Computed values

cubic TiIrMgAl (F-43m) | DFT-PBEsol | volume 14.8 Å³ per atom